Calculated properties

Task: estimate the r2SCAN-D4/SMD//B3LYP-D4 result for the aqueous Ge(OH)3-OSiH3 + NH3 reaction (Ge–O cleavage, SiGe oxide cluster model) (3 extra explicit H2O, [etchant] = 1 M, associative pathway) (remark: this method missed its lab check).
Answer: Gibbs energy of the reactant complex relative to the separated reactants (25 °C) 15.0 kJ/mol, Gibbs energy of the first transition state relative to the separated reactants (Ge-N forms, 25 °C) 34.3 kJ/mol, Gibbs energy of the first intermediate relative to the separated reactants (adduct, 25 °C) 4.4 kJ/mol, Gibbs energy of the second transition state relative to the separated reactants (Ge-O forms, 25 °C) 26.0 kJ/mol, Gibbs energy of the second intermediate relative to the separated reactants (adduct, 25 °C) 21.4 kJ/mol and Gibbs energy of the third transition state relative to the separated reactants (2 H transfers, 25 °C) 47.6 kJ/mol

Q: What does ωB97M-V//r2SCAN+rVV10 give for BuNH2 adsorbed on α-cristobalite SiO2(101) with 2.4 OSiMe3 and 2.4 OH per nm² (non-dissociative adsorption, θ = 0.61 nm⁻²) (remark: not checked against measurements; one of several forms of this termination)?
A: The adsorption energy (negative if bound) is -0.94 eV.